Relaxed structures from a DFT study of interstitial O near the interface of Al2O3 on GaN(0001)

They can include metastable forms and reference structures, such as a clean host or a free molecule. Learned potentials proposed many of the starting structures, and made any amorphous part.

A periodic cell (Al52Ga75H4N75O80), relaxed in r2SCAN:
286
Lattice="11.4785 0 0 -0.4415 11.47 0 -0.3313 -0.3754 23.6772" pbc="T T T"
N 7.862 5.501 0.032
N 0.796 10.079 0.007
N 8.729 2.457 0.082
N 2.527 4.013 0.066
N 10.948 4.8 0.09
N 6.966 8.556 0.146
N 6.547 0.169 0.212
N 0.333 1.689 0.159
N 4.754 6.273 0.152
N 1.689 7.073 0.234
N 3.914 9.364 0.177
N 10.047 7.839 0.287
N 9.147 10.886 0.261
Ga 5.175 1.485 0.638
Ga 2.16 2.196 0.667
Ga 10.462 3.024 0.716
Ga 7.357 3.741 0.663
Ga 4.324 4.475 0.72
Ga 2.544 10.617 0.713
Ga 10.963 11.323 0.748
Ga 8.305 0.735 0.838
Ga 1.216 5.256 0.766
Ga 9.577 6.01 0.796
Ga 6.559 6.754 0.767
Ga 3.486 7.574 0.81
Ga 0.345 8.359 0.828
Ga 5.673 9.83 0.822
Ga 8.685 9.087 0.882
N 5.214 1.448 2.623
N 2.116 2.204 2.644
N 10.479 2.996 2.656
N 7.398 3.733 2.664
N 4.331 4.5 2.677
N 1.217 5.282 2.706
N 9.617 6.019 2.747
N 6.537 6.791 2.727
N 3.441 7.562 2.749
N 2.54 10.605 2.673
N 10.948 11.345 2.678
N 8.299 0.695 2.766
N 0.357 8.335 2.764
N 8.725 9.091 2.804
N 5.651 9.858 2.758
Ga 0.298 1.684 3.223
Ga 3.47 0.911 3.251
Ga 5.646 3.218 3.319
Ga 2.563 4.021 3.269
Ga 6.521 0.188 3.361
Ga 8.729 2.49 3.363
Ga 10.944 4.747 3.373
Ga 7.846 5.501 3.357
Ga 4.771 6.278 3.352
Ga 1.673 7.049 3.39
Ga 10.062 7.805 3.389
Ga 6.96 8.572 3.405
Ga 3.871 9.356 3.369
Ga 0.796 10.12 3.392
Ga 9.186 10.883 3.395
N 0.267 1.668 5.129
N 3.473 0.911 5.206
N 2.566 4.029 5.227
N 6.525 0.183 5.312
N 8.745 2.472 5.323
N 5.647 3.224 5.284
N 10.955 4.734 5.334
N 7.857 5.514 5.311
N 4.766 6.293 5.307
N 1.665 7.039 5.341
N 10.069 7.803 5.34
N 6.969 8.588 5.347
N 3.863 9.362 5.323
N 0.788 10.12 5.343
N 9.194 10.878 5.345
Ga 2.097 2.2 5.498
Ga 5.191 1.448 5.941
Ga 4.321 4.5 5.917
Ga 6.538 6.794 5.948
Ga 3.433 7.569 5.949
Ga -0.074 -0.051 5.994
Ga 8.298 0.68 5.96
Ga 10.536 2.938 5.976
Ga 7.413 3.734 5.952
Ga 1.235 5.245 5.983
Ga 9.624 6.014 5.966
Ga 0.35 8.329 5.987
Ga 8.752 9.091 5.974
Ga 5.635 9.871 5.958
Ga 2.545 10.652 5.975
O 1.515 1.998 7.192
N 8.293 0.663 7.918
N 5.18 1.443 7.895
N 7.403 3.737 7.905
N 4.319 4.518 7.866
N 9.618 6.01 7.919
N 6.548 6.81 7.893
N 3.426 7.571 7.901
N 0.351 8.317 7.944
N 8.761 9.075 7.924
N 5.629 9.878 7.909
N 2.535 10.646 7.932
N -0.1 -0.111 7.97
N 10.495 2.939 7.958
N 1.228 5.246 7.962
N 2.164 2.223 8.471
Ga 5.628 3.23 8.516
Ga 4.779 6.306 8.49
Ga 6.976 8.611 8.516
Ga 3.859 9.359 8.544
Ga 6.52 0.198 8.56
Ga 8.719 2.451 8.553
Ga 2.611 4.062 8.648
Ga 10.91 4.729 8.59
Ga 7.849 5.522 8.559
Ga 1.673 7.056 8.578
Ga 10.069 7.781 8.587
Ga 0.785 10.092 8.627
Ga 9.18 10.858 8.588
Ga 3.499 0.877 8.701
Ga 0.248 1.633 8.744
N 5.628 3.25 10.447
N 4.786 6.319 10.415
N 6.985 8.663 10.449
N 6.488 0.247 10.512
N 8.731 2.449 10.495
N 7.816 5.531 10.524
N 10.069 7.748 10.544
N 3.848 9.368 10.488
N 9.208 10.875 10.537
N 3.431 0.898 10.643
N 2.622 4.008 10.6
N 10.879 4.735 10.57
N 1.693 7.03 10.566
N 0.798 10.023 10.598
N 0.304 1.616 10.735
Ga 1.218 5.225 11.043
Ga 7.391 3.719 11.063
Ga 4.397 4.566 11.113
Ga 6.514 6.869 11.073
Ga 3.489 7.579 11.093
Ga 8.768 9.1 11.098
Ga 5.629 9.919 11.065
Ga 8.28 0.661 11.189
Ga 5.166 1.521 11.224
Ga 2.116 2.207 11.223
Ga 10.454 2.931 11.192
Ga 9.536 6.016 11.281
Ga 0.336 8.238 11.261
Ga 2.536 10.59 11.254
Ga -0.529 11.256 11.342
H 8.309 0.608 12.723
O 6.583 7.387 12.837
O 7.322 3.385 12.892
O 4.804 4.803 12.943
O 1.085 5.04 12.868
O 3.875 7.501 12.898
O 9.073 8.962 12.929
O 5.331 9.991 12.883
O 4.801 1.965 12.986
O 1.837 2.466 13.07
O 10.384 3.021 13.121
O 9.032 6.133 13.144
O -0.252 10.697 13.125
O 2.553 10.815 13.136
O 0.222 7.859 13.174
Al 8.137 7.674 13.667
Al 5.615 3.337 13.77
Al 0.51 3.593 13.813
Al 5.295 8.375 13.812
Al 8.721 2.913 13.913
Al 4.021 6.067 13.941
Al 0.829 6.39 13.961
Al 4.171 10.879 13.956
Al 10.566 9.199 14.085
Al 1.13 11.141 14.33
Al 2.85 2.417 14.543
O 8.647 1.335 14.764
O 2.419 6.209 14.782
O -0.298 5.248 14.852
Al 9.336 5.741 14.924
O 6.966 8.622 14.859
O 5.529 0.465 15.022
O 4.115 3.63 15.011
O 4.255 9.41 14.986
O 5.083 6.86 15.072
O 9.652 7.628 15.114
O 0.413 0.792 15.184
O 3.036 0.763 15.244
O 6.652 2.986 15.246
O 8.977 4.023 15.214
O 9.438 10.247 15.23
O 0.712 9.629 15.253
Al 10.14 0.504 15.378
O 1.357 3.159 15.384
Al 7.016 1.176 15.6
O 7.528 5.948 15.66
Al 7.953 9.646 15.951
Al 6.5 7.322 16.134
Al 7.461 4.231 16.31
Al 4.491 0.847 16.507
Al 2.411 6.496 16.529
Al 0.621 1.978 16.643
Al -0.171 5.07 16.649
O 7.246 11.098 16.567
Al 4.344 3.975 16.741
Al 4.067 9.158 16.675
O 10.323 1.441 16.853
O 0.739 6.495 16.932
O 2.582 8.22 16.866
Al 0.975 9.111 16.907
O 9.721 5.837 16.984
Al 9.619 7.621 17.029
O 7.967 8.278 17.092
O 6.138 1.447 17.215
O 3.809 2.379 17.286
O 5.921 4.539 17.382
O 3.229 5.223 17.431
O 5.328 8.057 17.356
O 10.767 8.909 17.449
O -0.031 3.557 17.522
O 3.971 10.757 17.463
O 8.498 3.828 17.793
Al 9.561 2.47 18.033
Al 7.141 0.378 18.086
O 1.503 1.404 18.129
O 1.561 9.868 18.482
Al 9.055 5.372 18.711
O 8.488 1.2 18.761
Al 3.291 2.328 18.972
O 9.698 7.241 19.022
Al 5.073 7.681 19.069
Al 10.259 9.301 19.132
Al 1.524 -0.015 19.213
Al 5.889 4.649 19.211
O 8.672 10.132 19.348
O 5.901 10.8 19.251
O -0.636 11.021 19.314
Al 0.305 3.47 19.392
O 2.126 3.685 19.352
Al 2.926 5.325 19.378
O 4.644 6.02 19.434
O 3.75 8.819 19.423
Al 4.088 10.661 19.358
O 10.559 2.199 19.512
O 10.699 4.965 19.472
O 1.676 6.649 19.466
O 3.394 0.611 19.601
Al 1.951 8.452 19.648
Al 9.855 0.504 19.673
O 4.796 3.284 19.668
O 7.53 5.228 19.71
Al -0.19 6.677 19.819
O 6.507 8.091 19.931
Al 7.106 9.688 19.856
O 0.124 8.514 20.082
O 1.579 -0.276 21.133
O 6.721 2.083 21.312
O 0.532 3.623 21.309
O 3.041 5.142 21.301
O 3.981 10.628 21.319
O 9.312 0.631 21.402
O 3.397 2.29 21.542
Al 5.235 2.942 21.542
O 5.805 4.775 21.52
O 2.049 8.655 21.466
O 8.952 3.86 21.566
O 10.791 6.334 21.558
O 7.226 9.764 21.626
Al 3.166 0.461 21.664
Al 7.6 5.138 21.651
O 8.023 6.925 21.727
O 4.835 7.649 21.732
O 10.014 9.266 21.717
Al 0.477 9.588 21.746
Al 8.334 2.133 21.873
Al 2.231 3.648 21.856
Al 10.6 4.531 21.886
Al 6.633 8.072 21.885
Al 4.479 5.904 21.967
Al 3.672 9.008 22.003
Al 9.629 7.533 22.139
Al 8.751 10.479 22.124
H -0.013 1.294 22.815
H 6.26 -0.249 22.869
H 1.358 6.739 22.892
N 3.097 0.51 23.635
N 5.266 2.869 23.622

A periodic cell (Al52Ga75H4N75O80, charge +1, net moment 1 μB), relaxed in r2SCAN:
286
Lattice="11.4785 0 0 -0.4415 11.47 0 -0.3313 -0.3754 23.6772" pbc="T T T"
N 7.86 5.502 0.035
N 0.795 10.1 0.027
N 8.74 2.463 0.104
N 2.528 4.012 0.08
N 10.954 4.794 0.12
N 6.965 8.558 0.148
N 6.543 0.181 0.226
N 0.337 1.694 0.178
N 4.755 6.269 0.156
N 1.687 7.072 0.244
N 3.91 9.376 0.177
N 10.042 7.839 0.282
N 9.156 10.894 0.283
Ga 5.163 1.49 0.663
Ga 2.159 2.196 0.684
Ga 7.357 3.743 0.666
Ga 4.32 4.475 0.735
Ga 2.548 10.634 0.729
Ga 8.303 0.739 0.843
Ga 10.475 3.013 0.751
Ga 1.225 5.252 0.787
Ga 9.573 6.013 0.788
Ga 6.558 6.755 0.764
Ga 3.493 7.583 0.79
Ga 0.338 8.371 0.808
Ga 5.675 9.836 0.814
Ga 10.967 11.346 0.787
Ga 8.685 9.089 0.879
N 5.19 1.451 2.66
N 2.113 2.202 2.659
N 10.504 2.975 2.708
N 7.401 3.736 2.675
N 4.319 4.497 2.703
N 1.233 5.279 2.743
N 9.61 6.026 2.743
N 6.535 6.792 2.73
N 3.46 7.578 2.727
N 0.346 8.356 2.742
N 2.545 10.631 2.697
N 10.955 11.389 2.733
N 8.293 0.699 2.773
N 8.727 9.096 2.805
N 5.659 9.865 2.753
Ga 3.438 0.942 3.329
Ga 0.355 1.707 3.349
Ga 5.647 3.221 3.326
Ga 2.564 3.97 3.313
Ga 10.929 4.752 3.344
Ga 4.767 6.279 3.344
Ga 1.688 7.093 3.323
Ga 3.881 9.372 3.35
Ga 6.513 0.194 3.355
Ga 8.729 2.489 3.36
Ga 7.842 5.505 3.355
Ga 10.063 7.811 3.377
Ga 6.961 8.574 3.396
Ga 0.799 10.13 3.384
Ga 9.183 10.89 3.388
N 6.523 0.189 5.309
N 3.429 0.943 5.296
N 0.349 1.704 5.319
N 8.745 2.471 5.323
N 5.645 3.23 5.298
N 2.552 3.973 5.288
N 10.939 4.745 5.316
N 7.858 5.518 5.317
N 4.759 6.288 5.309
N 1.687 7.118 5.259
N 10.071 7.804 5.338
N 6.972 8.586 5.344
N 3.882 9.375 5.304
N 0.787 10.129 5.332
N 9.19 10.879 5.342
Ga 1.247 5.309 5.721
Ga 8.292 0.678 5.948
Ga 5.191 1.448 5.941
Ga 7.412 3.737 5.944
Ga 4.312 4.5 5.917
Ga 6.533 6.795 5.941
Ga 3.45 7.591 5.921
Ga 5.647 9.877 5.944
Ga 11.39 -0.074 5.985
Ga 2.107 2.196 5.964
Ga 10.508 2.962 5.974
Ga 9.622 6.022 5.96
Ga 0.348 8.349 5.96
Ga 8.751 9.088 5.968
Ga 2.552 10.633 5.957
N 1.347 5.722 7.617
N -0.087 -0.079 7.946
N 8.285 0.634 7.904
N 5.18 1.444 7.897
N 2.108 2.121 7.937
N 10.467 2.893 7.945
N 7.424 3.733 7.903
N 4.295 4.5 7.879
N 9.616 6.006 7.928
N 6.529 6.806 7.892
N 3.489 7.624 7.88
N 0.323 8.389 7.924
N 8.771 9.069 7.922
N 5.656 9.885 7.894
N 2.542 10.602 7.914
Ga 5.664 3.22 8.508
O 1.072 4.715 8.486
Ga 4.759 6.299 8.501
Ga 6.983 8.61 8.515
Ga 3.911 9.39 8.542
Ga 6.517 0.189 8.556
Ga 3.447 0.867 8.591
Ga 8.694 2.387 8.552
Ga 7.81 5.534 8.566
Ga 1.746 7.322 8.611
Ga 10.076 7.785 8.598
Ga 0.78 10.136 8.618
Ga 9.193 10.86 8.578
Ga 0.34 1.659 8.655
Ga 2.766 3.717 8.698
Ga 10.597 4.606 8.745
N 5.641 3.243 10.43
N 4.777 6.303 10.421
N 6.989 8.655 10.446
N 6.489 0.231 10.499
N 3.408 0.901 10.546
N 8.735 2.422 10.49
N 7.807 5.525 10.527
N 1.695 7.015 10.534
N 10.071 7.732 10.548
N 3.857 9.358 10.482
N 9.22 10.87 10.524
N 2.644 3.923 10.593
N 10.815 4.707 10.645
N 0.806 10.008 10.58
N 0.353 1.625 10.651
Ga 1.215 5.183 10.965
Ga 7.4 3.704 11.064
Ga 4.413 4.546 11.122
Ga 6.507 6.866 11.083
Ga 3.496 7.573 11.102
Ga 8.773 9.097 11.1
Ga 5.636 9.91 11.075
Ga 8.275 0.638 11.194
Ga 5.16 1.504 11.172
Ga 10.457 2.872 11.216
Ga 2.544 10.59 11.223
Ga 2.135 2.161 11.278
Ga 9.508 6.023 11.331
Ga 0.333 8.227 11.268
Ga -0.513 11.25 11.313
H 8.307 0.568 12.725
O 1.099 5.023 12.813
O 6.577 7.397 12.84
O 4.81 1.928 12.935
O 7.323 3.361 12.882
O 4.805 4.782 12.944
O 3.873 7.501 12.898
O 9.076 8.954 12.925
O 5.326 10 12.883
O 1.825 2.437 13.092
O 10.388 2.976 13.124
O -0.251 10.702 13.102
O 2.552 10.838 13.097
O 9.01 6.131 13.16
O 0.231 7.844 13.158
Al 8.13 7.68 13.685
Al 5.607 3.292 13.763
Al 0.499 3.602 13.815
Al 5.29 8.391 13.823
Al 8.71 2.901 13.923
Al 4.035 6.065 13.935
Al 0.847 6.368 13.93
Al 4.161 10.907 13.949
Al 10.566 9.196 14.09
Al 1.128 11.139 14.318
Al 2.818 2.402 14.584
O 8.647 1.32 14.759
O -0.285 5.226 14.818
O 2.429 6.182 14.762
Al 9.336 5.742 14.939
O 6.962 8.629 14.864
O 5.532 0.479 15.02
O 4.119 3.585 15.004
O 4.244 9.429 14.979
O 5.081 6.869 15.072
O 9.653 7.63 15.107
O 3.041 0.736 15.23
O 0.415 0.784 15.188
O 6.666 2.976 15.231
O 8.981 4.021 15.207
O 0.705 9.62 15.232
O 9.436 10.244 15.223
Al 10.141 0.5 15.379
O 1.343 3.159 15.391
Al 7.023 1.168 15.608
O 7.525 5.947 15.659
Al 7.956 9.646 15.96
Al 6.501 7.324 16.142
Al 7.459 4.227 16.305
Al 4.5 0.841 16.514
Al 2.419 6.494 16.512
Al -0.157 5.057 16.631
O 7.249 11.098 16.576
Al 0.608 1.972 16.655
Al 4.343 3.965 16.735
Al 4.067 9.163 16.671
O 2.583 8.219 16.846
O 10.314 1.436 16.854
O 0.744 6.493 16.895
Al 0.975 9.106 16.894
O 9.733 5.828 16.956
Al 9.623 7.614 17.034
O 7.969 8.27 17.089
O 6.142 1.449 17.218
O 3.803 2.37 17.279
O 5.919 4.529 17.372
O 3.229 5.218 17.416
O 5.325 8.062 17.357
O 10.767 8.91 17.439
O -0.035 3.552 17.521
O 3.976 10.757 17.468
O 8.499 3.828 17.785
Al 9.56 2.47 18.038
Al 7.142 0.382 18.097
O 1.504 1.4 18.126
O 1.555 9.863 18.474
Al 9.058 5.367 18.703
O 8.488 1.203 18.773
Al 3.289 2.326 18.971
O 9.696 7.224 19.001
Al 5.069 7.684 19.072
Al 10.267 9.316 19.12
Al 1.529 -0.016 19.212
Al 5.888 4.644 19.204
O 2.126 3.685 19.348
O 5.902 10.804 19.261
O -0.633 11.028 19.313
Al 0.304 3.474 19.397
Al 2.922 5.327 19.375
O 4.643 6.018 19.427
O 3.743 8.82 19.43
O 8.676 10.131 19.352
Al 4.089 10.661 19.366
O 10.562 2.201 19.516
O 10.702 4.965 19.461
O 1.671 6.649 19.456
O 3.392 0.612 19.602
Al 9.858 0.508 19.684
O 4.8 3.277 19.665
O 7.53 5.219 19.706
Al 1.94 8.453 19.65
Al -0.195 6.673 19.817
O 6.5 8.099 19.938
Al 7.11 9.694 19.867
O 0.111 8.51 20.078
O 1.578 -0.272 21.138
O 6.727 2.086 21.338
O 0.534 3.627 21.317
O 3.039 5.143 21.302
O 3.978 10.632 21.324
O 9.32 0.634 21.416
Al 5.236 2.942 21.546
O 5.804 4.772 21.524
O 2.036 8.657 21.47
O 3.402 2.294 21.551
O 8.958 3.862 21.579
Al 7.6 5.136 21.643
O 10.786 6.328 21.56
O 7.238 9.763 21.638
Al 3.165 0.466 21.671
O 8.019 6.924 21.724
O 4.83 7.648 21.74
O 10.022 9.27 21.736
Al 0.472 9.6 21.757
Al 8.343 2.137 21.89
Al 2.233 3.65 21.865
Al 10.604 4.527 21.909
Al 6.631 8.073 21.885
Al 4.479 5.901 21.968
Al 3.665 9.011 21.999
Al 9.625 7.533 22.133
Al 8.761 10.483 22.141
H -0.016 1.295 22.833
H 6.247 -0.222 22.881
H 1.35 6.719 22.9
N 3.096 0.518 23.646
N 5.264 2.869 23.645

A periodic cell (Al52Ga75H4N75O80, charge +1, net moment 1 μB), relaxed in r2SCAN:
286
Lattice="11.4785 0 0 -0.4415 11.47 0 -0.3313 -0.3754 23.6772" pbc="T T T"
N 7.859 5.504 0.035
N 0.794 10.095 0.029
N 8.736 2.464 0.104
N 2.526 4.016 0.064
N 10.944 4.794 0.106
N 6.542 0.179 0.225
N 0.335 1.697 0.187
N 4.752 6.278 0.157
N 1.684 7.08 0.232
N 6.963 8.564 0.15
N 3.908 9.372 0.18
N 10.042 7.842 0.291
N 9.153 10.9 0.279
Ga 5.165 1.491 0.65
Ga 2.159 2.206 0.68
Ga 10.468 3.022 0.749
Ga 7.354 3.746 0.666
Ga 4.322 4.478 0.715
Ga 2.544 10.629 0.725
Ga 8.299 0.741 0.846
Ga 1.215 5.263 0.758
Ga 9.573 6.013 0.793
Ga 6.558 6.76 0.763
Ga 3.482 7.581 0.803
Ga 0.339 8.367 0.823
Ga 5.669 9.837 0.818
Ga 10.964 11.341 0.779
Ga 8.683 9.095 0.88
N 5.195 1.451 2.647
N 2.112 2.219 2.675
N 10.492 2.987 2.705
N 7.396 3.737 2.673
N 4.331 4.51 2.677
N 1.21 5.297 2.702
N 9.61 6.024 2.748
N 6.537 6.8 2.725
N 3.437 7.573 2.744
N 2.537 10.621 2.694
N 10.948 11.377 2.726
N 8.288 0.702 2.778
N 0.348 8.347 2.761
N 8.722 9.101 2.805
N 5.647 9.867 2.759
Ga 3.451 0.926 3.286
Ga 0.324 1.7 3.305
Ga 5.641 3.223 3.316
Ga 2.56 4.042 3.26
Ga 4.771 6.291 3.336
Ga 6.51 0.193 3.363
Ga 8.722 2.494 3.368
Ga 10.94 4.761 3.369
Ga 7.84 5.507 3.353
Ga 1.669 7.066 3.373
Ga 10.055 7.811 3.381
Ga 6.956 8.58 3.397
Ga 3.871 9.363 3.361
Ga 0.792 10.124 3.393
Ga 9.175 10.891 3.392
N 2.56 4.078 5.21
N 6.51 0.191 5.321
N 3.43 0.929 5.271
N 0.335 1.694 5.287
N 8.743 2.474 5.334
N 5.637 3.224 5.29
N 10.944 4.747 5.335
N 7.846 5.516 5.311
N 4.768 6.311 5.294
N 1.659 7.068 5.326
N 10.057 7.808 5.337
N 6.963 8.598 5.342
N 3.863 9.367 5.318
N 0.777 10.119 5.345
N 9.18 10.887 5.346
Ga 2.122 2.268 5.586
Ga 5.178 1.453 5.948
Ga 4.33 4.525 5.89
Ga 6.537 6.806 5.94
Ga 3.431 7.574 5.936
Ga 11.383 -0.082 5.992
Ga 8.283 0.684 5.963
Ga 10.512 2.966 5.982
Ga 7.403 3.74 5.951
Ga 1.217 5.291 5.954
Ga 9.608 6.023 5.963
Ga 0.333 8.332 5.98
Ga 8.74 9.092 5.967
Ga 5.631 9.875 5.958
Ga 2.536 10.625 5.972
O 2.189 2.754 7.459
N 4.366 4.556 7.847
N 8.281 0.663 7.924
N 5.15 1.438 7.906
N 7.392 3.731 7.908
N 1.185 5.335 7.939
N 9.602 6 7.917
N 6.559 6.82 7.888
N 3.424 7.549 7.891
N 0.318 8.325 7.937
N 8.744 9.062 7.919
N 5.625 9.879 7.913
N 2.53 10.549 7.927
N 10.512 2.937 7.955
N 10.902 11.317 7.952
N 1.964 1.742 8.329
Ga 5.617 3.223 8.522
Ga 4.807 6.333 8.49
Ga 6.969 8.611 8.526
Ga 3.875 9.31 8.547
Ga 6.514 0.194 8.575
Ga 8.706 2.452 8.553
Ga 2.64 4.288 8.564
Ga 10.899 4.74 8.594
Ga 7.838 5.52 8.565
Ga 1.655 7.111 8.581
Ga 10.048 7.771 8.589
Ga 0.765 10.07 8.634
Ga 9.14 10.828 8.59
Ga 3.554 0.729 8.709
Ga 0.101 1.555 8.778
N 4.77 6.306 10.411
N 6.467 0.247 10.528
N 8.723 2.442 10.492
N 5.609 3.229 10.45
N 2.581 3.959 10.458
N 7.799 5.522 10.528
N 10.051 7.737 10.542
N 6.967 8.656 10.457
N 3.842 9.351 10.485
N 9.191 10.862 10.537
N 3.414 0.865 10.625
N 10.862 4.727 10.567
N 1.687 7.019 10.56
N 0.778 10.005 10.596
N 0.27 1.594 10.715
Ga 1.202 5.209 11.019
Ga 7.377 3.71 11.061
Ga 4.373 4.546 11.083
Ga 6.498 6.86 11.09
Ga 3.481 7.569 11.103
Ga 8.75 9.086 11.113
Ga 5.614 9.914 11.088
Ga 8.267 0.655 11.198
Ga 5.137 1.512 11.242
Ga 2.091 2.174 11.164
Ga 10.438 2.931 11.206
Ga 9.519 6.012 11.293
Ga 0.317 8.216 11.269
Ga 2.518 10.548 11.263
Ga -0.55 11.224 11.361
H 8.308 0.602 12.73
O 1.124 5.019 12.842
O 6.574 7.384 12.848
O 7.308 3.352 12.881
O 4.787 4.793 12.906
O 3.88 7.508 12.899
O 9.065 8.947 12.935
O 5.299 10.011 12.894
O 4.701 1.997 13.004
O 1.849 2.447 12.988
O 10.399 3.014 13.12
O 9.032 6.121 13.147
O -0.264 10.676 13.133
O 2.531 10.77 13.121
O 0.216 7.826 13.159
Al 8.131 7.66 13.686
Al 5.617 3.34 13.776
Al 0.552 3.569 13.799
Al 5.289 8.398 13.827
Al 8.721 2.91 13.921
Al 4.042 6.066 13.926
Al 0.855 6.373 13.947
Al 4.128 10.903 13.998
Al 10.557 9.17 14.108
Al 1.128 11.079 14.344
Al 2.95 2.359 14.412
O 8.677 1.327 14.759
O 2.445 6.189 14.76
O -0.256 5.234 14.851
Al 9.363 5.74 14.932
O 6.961 8.629 14.861
O 5.575 0.478 15.006
O 4.148 3.624 14.992
O 4.26 9.425 15.004
O 5.082 6.86 15.078
O 9.643 7.631 15.11
O 0.462 0.742 15.222
O 3.12 0.702 15.169
O 6.683 2.982 15.229
O 8.978 4.035 15.2
O 0.701 9.55 15.241
O 9.444 10.255 15.236
O 1.446 3.095 15.305
Al 10.178 0.51 15.39
Al 7.053 1.175 15.601
O 7.538 5.961 15.664
Al 7.958 9.651 15.949
Al 6.5 7.33 16.143
Al 7.46 4.241 16.298
Al 4.533 0.854 16.504
Al 2.463 6.522 16.495
Al 0.684 2.02 16.624
O 7.26 11.101 16.575
Al 4.328 3.972 16.725
Al -0.112 5.156 16.656
Al 4.095 9.184 16.696
O 10.358 1.548 16.806
O 0.752 6.662 16.821
O 2.644 8.222 16.867
Al 0.957 8.961 16.889
O 9.753 5.845 16.969
Al 9.595 7.624 17.046
O 7.954 8.286 17.093
O 6.168 1.462 17.211
O 3.82 2.369 17.27
O 5.911 4.537 17.362
O 3.197 5.215 17.414
O 5.343 8.067 17.369
O 10.733 8.917 17.446
O 0.14 3.645 17.49
O 4.003 10.78 17.479
O 8.505 3.843 17.778
Al 9.525 2.461 18.024
Al 7.141 0.372 18.09
O 1.536 1.414 18.125
O 1.54 9.826 18.456
Al 9.06 5.374 18.71
O 8.502 1.186 18.753
Al 3.287 2.313 18.955
O 9.679 7.219 19.016
Al 5.075 7.686 19.079
Al 10.278 9.338 19.12
Al 1.547 -0.032 19.18
Al 5.885 4.642 19.193
O 5.916 10.805 19.27
O -0.622 11.05 19.294
Al 0.326 3.49 19.364
O 2.153 3.68 19.385
O 10.709 4.971 19.45
Al 2.921 5.332 19.378
O 4.64 6.018 19.417
O 1.654 6.648 19.438
O 3.751 8.826 19.439
O 8.69 10.141 19.375
Al 4.105 10.664 19.38
O 10.566 2.228 19.465
O 3.396 0.6 19.603
Al 1.942 8.453 19.648
Al 9.876 0.526 19.683
O 4.809 3.269 19.661
O 7.525 5.218 19.704
Al -0.21 6.681 19.831
O 6.507 8.1 19.943
Al 7.122 9.692 19.87
O 0.104 8.513 20.086
O 1.582 -0.286 21.129
O 6.729 2.078 21.331
O 0.527 3.624 21.304
O 3.034 5.159 21.303
O 3.983 10.632 21.335
O 9.336 0.649 21.412
Al 5.238 2.938 21.535
O 5.799 4.773 21.526
O 2.038 8.645 21.47
O 3.407 2.289 21.552
O 8.952 3.861 21.57
Al 7.595 5.138 21.642
O 10.778 6.326 21.563
O 7.24 9.769 21.641
Al 3.161 0.463 21.667
O 8.018 6.925 21.73
O 4.833 7.65 21.737
O 10.024 9.273 21.745
Al 2.232 3.649 21.837
Al 0.474 9.594 21.759
Al 8.34 2.14 21.893
Al 10.599 4.522 21.897
Al 6.632 8.078 21.889
Al 4.478 5.905 21.973
Al 3.665 9.008 22.001
Al 9.623 7.536 22.142
Al 8.764 10.492 22.135
H -0.018 1.302 22.842
H 6.252 -0.231 22.881
H 1.355 6.747 22.889
N 3.09 0.518 23.649
N 5.266 2.869 23.635
